Computed values

* Al(iPr-amd) adsorbed on Al-terminated NiAl(100), iPr-amd: N,N'-diisopropylacetamidinate: optB88-vdW//rev-vdW-DF2 (remark: the same calculation in rev-vdW-DF2 missed its lab check) formation energy (against Al(s), CH4(g), NH3(g) and H2(g)) 3.78 eV
* HI(ads) → H(ads) + I(ads) over Ru(0001) at 2.0 nm⁻² CH2CHCHCH2 precoverage, simulation cell of 1.02 nm² in the surface plane: optB88-vdW//rev-vdW-DF2 (remark: not checked against measurements) reaction energy (each species adsorbed separately) -2.42 eV
* alpha-Si3N4 [No. 159], C(Si), 6c Wyckoff site, 4 N neighbors at an average of 1.74 Å, chemical potentials referenced to the elemental phases (Δμi = 0): DFT-HSE06 (remark: not checked against measurements) formation energy with Fermi level in mid gap 5.70 eV, most stable charge with Fermi level in mid gap 0.00 e, formation energy with Fermi level at valence band top (charge +1) 5.41 eV, formation energy with Fermi level at valence band top (charge 0) 5.70 eV, formation energy with Fermi level at valence band top (charge -1) 10.14 eV, formation energy with Fermi level at valence band top (charge -2) 14.89 eV
* gaseous Mg(NH2)(NHtBu), name: amido(tert-butylamido)magnesium: binary-encounter-Bethe (BEB) theory on G0W0 levels//ωB97X-D3(BJ) (remark: not checked against measurements) total electron-impact ionization cross section at 8 eV 0.00379 Å², total electron-impact ionization cross section at 10 eV 0.611 Å², total electron-impact ionization cross section at 12 eV 1.45 Å², total electron-impact ionization cross section at 15 eV 3.72 Å², total electron-impact ionization cross section at 20 eV 8.38 Å², total electron-impact ionization cross section at 30 eV 14.8 Å²